| compound | symmetry | case | method | remark | result |
|---|---|---|---|---|---|
| ordered Hf<sub>0.25</sub>Zr<sub>0.75</sub> | Pmm2 | - | sX-LDA | - | calculated band gap 0.00 eV |
| K<sub>2</sub>SnH<sub>6</sub> | P-3m1 | - | r²SCAN | - | static permittivity 8.3 |
| Sr<sub>2</sub>PtCo<sub>3</sub> | R-3m | - | SCAN+rVV10 | doubtful: it includes the strain energy of another functional's geometry | energy of formation -0.06 eV/atom |
| RbAuSe | Cmcm | - | optB88-vdW | - | calculated band gap 1.71 eV |
| SrBi<sub>2</sub>O<sub>4</sub> | C2/m | - | rVV10 | without LO-TO splitting | top optical phonon 627 cm-1 |
| YScGa2N4 | C2/m | - | PBEsol | - | mean electron mass 0.45 m_e |
| Sr<sub>2</sub>PtZn | R3m | - | PET-OMat-S (machine-learned potential) | - | shear modulus (Hill average) 15.48 GPa; Young's modulus (Hill average) 40.37 GPa; elastic constant C11 62.55 GPa; elastic constant C12 32.58 GPa; elastic constant C13 14.05 GPa; elastic constant C33 64.49 GPa |
| BaSrScNbO<sub>6</sub> | Cm | - | RS-DDH | - | calculated smallest direct gap 4.874 eV |
| Ba<sub>6</sub>Na<sub>2</sub>CdIn<sub>3</sub> | Immm | - | HSE06 | - | density of states within about 0.4 eV of the Fermi level 0.760 states/eV per atom |
| Sc2SbSe | R-3m | - | r²SCAN | - | density of states within about 0.2 eV of the Fermi level 0.477 states/eV per atom; mean Fermi velocity 4.991 10⁵ m/s; shear modulus (Hill average) 47.28 GPa; Young's modulus (Hill average) 117.5 GPa; elastic constant C11 132.3 GPa; elastic constant C12 38.18 GPa |
| WCoIr | Imm2 | - | PET-OMat-S (machine-learned potential) | - | lowest optical phonon at the zone centre (negative if imaginary) 107.7 cm⁻¹ |
| SrC<sub>2</sub>-II | - | - | PBEsol | - | elastic Debye temperature 260.8 K |
| EuAg<sub>2</sub>Si<sub>2</sub> | I4/mmm | - | PBEsol+U+SOC | - | net moment 1.39 μB/atom |
| black orthorhombic CsPbI<sub>3</sub> | - | (001) plane strained biaxially by -1% | PBEsol | - | energy relative to the unstrained cell 0.662 meV/atom; mean in-plane stress, positive in tension -0.248 GPa |
| MgYPdRh | F-43m | on the lattice of MgYPdAu | r²SCAN | doubtful: the average over energy may be far from the value at the Fermi level itself, and can even change the other way | density of states within about 0.2 eV of the Fermi level 0.469 states/eV per atom |
| TiNi<sub>6</sub>In | P4/mmm | - | PBEsol | - | bulk modulus 196 GPa |
| LuTaSe4 | P2/c | - | PBEsol | - | energy of formation -1.03 eV/atom |
| ZnAs2 | I4122 | - | r²SCAN | - | lowest optical phonon at the zone centre (negative if imaginary) 74.04 cm⁻¹; mean lattice thermal conductivity at 300 K 4.496 W/(m K); lattice thermal conductivity across the c axis at 300 K 3.653 W/(m K); lattice thermal conductivity along the c axis at 300 K 6.182 W/(m K); mean lattice thermal conductivity at 300 K with a single isotope of each element 4.538 W/(m K) |
| ZrTiSe<sub>2</sub>Te<sub>2</sub> | P2/m | - | LDA | - | density of states within about 0.2 eV of the Fermi level 0.297 states/eV per atom |
| SrZnC<sub>2</sub>O<sub>6</sub> | R-3 | - | PBEsol | - | static permittivity 11.9 |
| In2SbTe | P4/mmm | - | r²SCAN | - | lattice constant a 4.353 Å; lattice constant c 6.126 Å; density 6.853 g/cm³; mean distance to the nearest neighbour 3.063 Å |
| SiTiN2O | I4mm | - | PBEsol | - | hole mass (harmonic mean over directions) 0.714 m_e |
| Sn<sub>4</sub>PbGeS<sub>2</sub>Te<sub>4</sub> | Cm | - | PBEsol | - | density 6.507 g/cm³; mean distance to the nearest neighbour 2.856 Å; lattice constant a 22.02 Å; lattice constant b 4.292 Å; lattice constant c 7.636 Å; β of the conventional cell 109.9 ° |
| tetragonal LiAlSe₂ (lithium aluminum diselenide) | P4̄m2 | - | r²SCAN | - | density 3.492 g/cm³; mean distance to the nearest neighbour 2.434 Å; lattice constant a 3.888 Å; lattice constant c 6.036 Å; mean distance from the Al site to its 4 nearest neighbours 2.406 Å |